First-principles data

| Formula | Case | Functional | Remark | Result |
|---|---|---|---|---|
| Si–Ge bond-breaking reaction in the etching of SiGe by aqueous OH⁻ with N(CH₃)₄⁺, modeled by the SiH(GeH₃)₂-GeH₃ cluster | 1 M pre-complexed etchant, +3 explicit H2O, associative route | ωB97M-V/SMD//B3LYP-D4 | this method missed its lab check | ΔG of the reactant complex vs. separated reactants (25 °C) 26.1 kJ mol⁻¹; G(TS1) − G(separated reactants) for Si–O formation at 25 °C 47.1 kJ mol⁻¹; Gibbs free energy of the first intermediate (adduct) relative to the separated reactants at 25 °C 19.3 kJ mol⁻¹; relative free energy of the bond-cleaved second intermediate bearing a new group on its center (25 °C, sum of isolated reactants set to zero) 10.6 kJ mol⁻¹; Gibbs free energy of TS3 (H transfer) relative to the separated reactants at 25 °C 23.9 kJ mol⁻¹; Gibbs free energy of the product complex relative to the separated reactants at 25 °C -50.5 kJ mol⁻¹ |
| cleavage of the Si(OH)-Si backbond by OH⁻ in water at a corner of the H-capped Si10 cage model of Si(111) | associative pathway, 3 additional explicit waters, etchant concentration 1 mol/L | PBE0-D3(BJ)/SMD//B3LYP-D4 | this method missed its lab check | ΔG of the reactant complex vs. separated reactants (25 °C) -20.5 kJ mol⁻¹; Gibbs free energy of the first transition state (Si-O bond formation and H transfer) relative to the separated reactants at 25 °C 44.4 kJ mol⁻¹; free energy ΔG of the reaction intermediate referenced to infinitely separated reactants (adduct, 25 °C) 12.2 kJ mol⁻¹; ΔG(TS2) vs. separated reactants (Si-Si breaks, H transfer, 25 °C) 33.2 kJ mol⁻¹; Gibbs free energy of the product complex relative to the separated reactants at 25 °C -58.8 kJ mol⁻¹ |
| aqueous cleavage of the Sn-O bond of Sn(CH3)(OH)2-OSn(OH)2CH3 (a cluster model of a tin-oxo resist) by Cl⁻ | explicit solvation by 3 further H2O, 1 mol dm⁻³ etchant, mechanism in which the metal first coordinates the new ligand | LC-ωPBE-D3(BJ)/SMD//B3LYP-D4 | this method missed its lab check; includes the metal's uptake of water; the metal may hold too few waters; forms with a further bridge, which can be much lower, were left out | ΔG of the reactant complex vs. separated reactants (25 °C) -6.2 kJ mol⁻¹; G(TS1) − G(separated reactants) for Sn–Cl formation at 25 °C 2.3 kJ mol⁻¹; ΔG(isolated reactants → transition state 2) for cleavage of the Sn–O bond at 25 °C 2.5 kJ mol⁻¹; Gibbs free energy of the product complex relative to the separated reactants at 25 °C -10.9 kJ mol⁻¹ |
| Si(OH)₃–CH₃ + F⁻(aq) (Si–C cleavage, low-k OSG cluster model) | associative pathway, 2 additional explicit waters, etchant concentration 1 mol/L | ωB97M-V/C-PCM//B3LYP-D4 | this method missed its lab check | ΔG of the reactant complex vs. separated reactants (25 °C) -4.7 kJ mol⁻¹; G(TS1) − G(separated reactants) for Si–F formation at 25 °C 43.2 kJ mol⁻¹; free energy ΔG of the reaction intermediate referenced to infinitely separated reactants (adduct, 25 °C) 26.6 kJ mol⁻¹; ΔG(isolated reactants → transition state 2) for Si–C cleavage accompanied by H transfer at 25 °C 139.9 kJ mol⁻¹; Gibbs free energy of the product complex relative to the separated reactants at 25 °C -66.6 kJ mol⁻¹ |
| the aqueous cleavage of the Si-Si bond of Si(OH)F-Si on an edge of a ten-atom cage cut from silicon and capped with H, as on a (100) face (a cluster model of silicon) by water (helped by H3PO4) | 3 further explicit waters, etchant at 1 mol/L, associative path | ωB97M-V/SMD//B3LYP-D4 | this method missed its lab check | ΔG of the reactant complex vs. separated reactants (25 °C) 9.6 kJ mol⁻¹; Gibbs free energy of the first intermediate (adduct) relative to the separated reactants at 25 °C 81.8 kJ mol⁻¹; Gibbs energy change from the separated reactants to transition state 2 (Si–Si bond scission) at 25 °C 83.9 kJ mol⁻¹; relative free energy of the bond-cleaved second intermediate bearing a new group on its center (25 °C, sum of isolated reactants set to zero) 67.2 kJ mol⁻¹; Gibbs free energy of TS3 (H transfer) relative to the separated reactants at 25 °C 75.7 kJ mol⁻¹; Gibbs free energy of the product complex relative to the separated reactants at 25 °C -69.6 kJ mol⁻¹ |
| cleavage of the Ge-Ge linkage in the Ge cluster model Ge(GeH₃)₃-GeH₃ by aqueous F⁻ together with NH₄⁺ | 3 additional explicit water molecules, 1 M preassociated etchant, direct pathway without adduct formation | LC-ωPBE-D3(BJ)/SMD//B3LYP-D4 | this method missed its lab check | ΔG of the reactant complex vs. separated reactants (25 °C) 23.8 kJ mol⁻¹; ΔG of the intermediate vs. separated reactants (bond broken, new group bound to the center, 25 °C) 163.8 kJ mol⁻¹; relative Gibbs energy of TS2 (hydrogen transfer, 25 °C, separated reactants as zero) 182.4 kJ mol⁻¹; Gibbs free energy of the product complex relative to the separated reactants at 25 °C 77.5 kJ mol⁻¹ |
| the aqueous cleavage of the Nb-O bond of NbO(OH)2-ONbO(OH)2 (a cluster model of Nb2O5) by water | 3 further explicit waters, in pure water, hydrolysis | LC-ωPBE-D3(BJ)/SMD//B3LYP-D4 | this method missed its lab check; includes the metal's uptake of water; the metal may hold too few waters; forms with a further bridge, which can be much lower, were left out | ΔG of the reactant complex vs. separated reactants (25 °C) -32.4 kJ mol⁻¹; free energy change from the separate reactants to the Nb-O bond-breaking transition state at 25 °C 6.9 kJ mol⁻¹; Gibbs free energy of the product complex relative to the separated reactants at 25 °C -4.8 kJ mol⁻¹ |
| the aqueous cleavage of the Si-H bond of SiH-H on an edge of a ten-atom cage cut from silicon and capped with H, as on a (100) face (a cluster model of silicon) by HF2⁻ with NH4⁺ | 3 further explicit waters, etchant at 1 mol/L, its parts already together, associative path | ωB97M-V/C-PCM//B3LYP-D4 | this method missed its lab check | ΔG of the reactant complex vs. separated reactants (25 °C) 46.0 kJ mol⁻¹; G_rel of the 1st TS (Si–F formation with 2-fold H transfer, 25 °C, separated reactants as reference) 84.6 kJ mol⁻¹; free energy ΔG of the reaction intermediate referenced to infinitely separated reactants (adduct, 25 °C) 70.1 kJ mol⁻¹; ΔG(TS2, Si–H cleavage + H transfer) vs. separated reactants at 25 °C 90.6 kJ mol⁻¹; Gibbs free energy of the product complex relative to the separated reactants at 25 °C -5.5 kJ mol⁻¹ |
| the aqueous cleavage of the In-O bond of In(OH)2(H2O)-OIn(OH)2(H2O) (a cluster model of In2O3) by two HF | 3 further explicit waters, etchant at 1 mol/L, its parts already together, a path on which the metal first binds the new group | LC-ωPBE-D3(BJ)/SMD//B3LYP-D4 | this method missed its lab check; includes the metal's uptake of water; the metal may hold too few waters; forms with a further bridge, which can be much lower, were left out | ΔG of the reactant complex vs. separated reactants (25 °C) -93.8 kJ mol⁻¹; G(TS1) − G(separated reactants) for In–F formation at 25 °C -72.7 kJ mol⁻¹; relative free energy ΔG of IM1 at 25 °C (bond still intact, new ligand other than water at the metal centre, separated reactants taken as zero) -107.2 kJ mol⁻¹; free energy of the second transition state (formation of the In–F bond) relative to the isolated reactants at 25 °C -76.0 kJ mol⁻¹; second-intermediate free energy referenced to the free reactants (bond not yet broken, entering group other than water bonded to the metal, 25 °C) -119.2 kJ mol⁻¹; Gibbs energy ΔG of the In–O bond-breaking transition state TS3 at 25 °C referenced to infinitely separated reactants -80.1 kJ mol⁻¹ |
| Si(OH)₃-NHSi(NH₂)₃ + H₃PO₄ reaction in water (Si–N bond breaking, silicon nitride cluster model) | associative pathway, 3 additional explicit waters, etchant concentration 1 mol/L | LC-ωPBE-D3(BJ)/SMD//B3LYP-D4 | this method missed its lab check | ΔG of the reactant complex vs. separated reactants (25 °C) -21.0 kJ mol⁻¹; G(TS1) − G(separated reactants) for Si–O formation at 25 °C 30.2 kJ mol⁻¹; free energy ΔG of the reaction intermediate referenced to infinitely separated reactants (adduct, 25 °C) -11.8 kJ mol⁻¹; Gibbs free energy of the product complex relative to the separated reactants at 25 °C -57.0 kJ mol⁻¹ |
| Si–O bond cleavage of Si(OH)₃–OSi(CH₃)₃ by HF in aqueous solution (cluster model of a silylated oxide or low-k dielectric film) | associative pathway, 3 additional explicit waters, etchant concentration 1 mol/L | ωB97M-V/C-PCM//B3LYP-D4 | this method missed its lab check | ΔG of the reactant complex vs. separated reactants (25 °C) 25.9 kJ mol⁻¹; G_rel of the 1st TS (Si–F formation with 2-fold H transfer, 25 °C, separated reactants as reference) 80.7 kJ mol⁻¹; Gibbs free energy of the first intermediate (adduct) relative to the separated reactants at 25 °C 58.2 kJ mol⁻¹; G(INT2, adduct) − G(separated reactants) at 25 °C 36.4 kJ mol⁻¹; Gibbs energy ΔG of the Si–O bond-breaking transition state TS3 at 25 °C referenced to infinitely separated reactants 42.1 kJ mol⁻¹; Gibbs free energy of the product complex relative to the separated reactants at 25 °C 14.7 kJ mol⁻¹ |
| the aqueous cleavage of the Si-Si bond of Si(NH2)3-SiH3 (a cluster model of silicon-rich nitride) by HF2⁻ | 3 further explicit waters, etchant at 1 mol/L, associative path | ωB97M-V/SMD//B3LYP-D4 | this method missed its lab check | ΔG of the reactant complex vs. separated reactants (25 °C) 25.7 kJ mol⁻¹; G(TS1) − G(separated reactants) for Si–F formation at 25 °C 30.0 kJ mol⁻¹; Gibbs free energy of the first intermediate (adduct) relative to the separated reactants at 25 °C -22.9 kJ mol⁻¹; free energy of the second transition state (formation of the Si–F bond) relative to the isolated reactants at 25 °C 39.2 kJ mol⁻¹; G(INT2, adduct) − G(separated reactants) at 25 °C 4.8 kJ mol⁻¹; ΔG_rel(TS3) vs. separated reactants, Si-Si dissociation, 25 °C 26.9 kJ mol⁻¹ |